First-principles data

HSE06 run on Li2BrI (I-42d), (110) face, 6.4 Å thick layer finished: ionization potential (IP) = 7.26 eV
HSEsol run on BaCaO2 (Pnma), (010) surface, 5.5 Å film finished: ionization potential (IP) = 3.38 eV
AM05 run on AgZnGaTe3 (Cm), (010) surface, 8.7 Å film finished: ionization potential (IP) = 4.98 eV
r²SCAN run on iron oxide Fe5O8 (C2/m), (110) face, 4.8 Å thick layer finished: ionization potential (IP) = 5.73 eV
r²SCAN+SOC run on calcium tin telluride Ca2SnTe3 (P-3m1), (10-10) face, 11.6 Å thick layer finished: ionization potential (IP) = 3.73 eV
N12 run on TeSe2, S_Se in a sheet, 1/24 substitution finished: ionization potential (IP) = 5.04 eV
rev-vdW-DF2 run on Hg2CdSTe2 (Imm2), (100) face, 4.5 Å thick layer finished: ionization potential (IP) = 5.13 eV
HLE16 run on Ba2Ag2S2Se (C2/m), (001) surface, 17.8 Å film finished: ionization potential (IP) = 5.49 eV
r²SCAN+rVV10 run on cobalt aluminum chloride CoAlCl6 (C2), sheet, 2 layers thick finished: ionization potential (IP) = 7.49 eV
PBEsol+D3 run on PBr5 (Pbcm), (010) surface, 8.8 Å film finished: ionization potential (IP) = 6.25 eV
r²SCAN+rVV10+SOC run on lanthanum thallium iodide LaTlI (P-3m1), sheet, 2 layers thick finished: ionization potential (IP) = 3.96 eV
PBEsol run on potassium strontium bromide KSrBr3 (Cmcm), (100) face, 8.8 Å thick layer finished: ionization potential (IP) = 6.20 eV
HSE06 run on scheelite VGdO4, (001) face, 8.5 Å thick layer finished: ionization potential (IP) = 8.24 eV
HSE06+D3(BJ) run on Ga6Te4SeS (Cm), sheet, 2 layers thick (remark: doubtful) finished: ionization potential (IP) = 5.71 eV
r²SCAN run on zirconium rhenium sulfide ZrReS4, Ta_Re in a sheet, 1/6 substitution finished: ionization potential (IP) = 5.79 eV
PBEsol run on Al6P5Sb (C2), (100) face, 11.8 Å thick layer finished: ionization potential (IP) = 5.32 eV